KGaPH (P3m1) was studied in rMS-RPBEl, where its V/N equals 21 Å^3/atom. aluminum sulfide (C2/m, no. 12) was studied in rVV10, where its lowest ω_opt(Γ) (< 0 if imaginary) equals 66.25 cm⁻¹.